Computed values

OFR2 gives BaCu$_3$O$_4$ (Cmmm, #65) (-2.25% [100] uniaxial strain) a density of states within about 0.2 eV of the Fermi level of 0.364 states/eV per atom.

PBEsol gives L12 AuCu3 (Pm-3m) (+3.6% shear strain between [001] and [110]) a density of states within about 0.2 eV of the Fermi level of 0.290 states/eV per atom, a mean Fermi velocity of 8.550 10⁵ m/s, an energy relative to the unstrained cell of 3.263 meV/atom and a shear stress of 2.639 GPa.

r2SCAN gives VNi6Si (P4/mmm) (+0.8% uniaxial strain along [100]) a density of states within about 0.2 eV of the Fermi level of 0.715 states/eV per atom, an energy relative to the unstrained cell of 0.376 meV/atom and a uniaxial stress, positive in tension of 1.587 GPa.

BEEF-vdW predicts that TaAu$_2$ (Immm, #71) has a density of states within about 0.2 eV of the Fermi level of 0.448 states/eV per atom and a mean Fermi velocity of 4.426 10⁵ m/s.

PBEsol predicts that Sr$_2$Rh$_4$NiP$_3$ (P$\bar{4}$m2, #115) has a density of states within about 0.2 eV of the Fermi level of 0.740 states/eV per atom, a spin polarisation near the Fermi level of 0.26 % and a largest spin moment on one atom of 0.248 μB.

HSE06 predicts that Ag$_6$Si (P4/mmm, #123) has a density of states within about 0.2 eV of the Fermi level of 0.265 states/eV per atom.

PBEsol gives Ni$_3$Sn$_2$Sb (P4/mmm, #123) (remark: doubtful) a density of states within about 0.2 eV of the Fermi level of 0.450 states/eV per atom.

r2SCAN+rVV10 gives W$_2$RuCo$_5$ (Amm2, #38) (+1.5% [010] uniaxial strain) a density of states within about 0.2 eV of the Fermi level of 0.858 states/eV per atom.

OFR2 gives SnFe$_3$ (Pm$\bar{3}$m, #221) a density of states within about 0.2 eV of the Fermi level of 0.656 states/eV per atom, a mean Fermi velocity of 3.464 10⁵ m/s, a spin polarisation near the Fermi level of -9.17 % and a largest spin moment on one atom of 2.431 μB. When SnFe3 (D0_19, P63/mmc) is measured, the ordered moment is 2.27 μB (for Fe, 77 K).

PBEsol predicts that InCrFBrCl (Pmm2, #25) (ferromagnetic configuration) has a density of states within about 0.2 eV of the Fermi level of 0.169 states/eV per atom, a spin polarisation near the Fermi level of 99.45 % and a largest spin moment on one atom of 3.436 μB.

PBEsol predicts that Co$_5$Pd$_3$ (R3m, #160) has a density of states within about 0.2 eV of the Fermi level of 1.064 states/eV per atom, a spin polarisation near the Fermi level of -67.42 % and a largest spin moment on one atom of 1.958 μB.

BEEF-vdW gives ordered Hf$_3$Al$_{0.5}$Ga$_{0.5}$N (Amm2, #38) (uniaxially strained by +1.6% along [001], zero transverse strain) a density of states within about 0.2 eV of the Fermi level of 0.495 states/eV per atom, an energy relative to the unstrained cell of 2.873 meV/atom and a uniaxial stress, positive in tension of 3.454 GPa.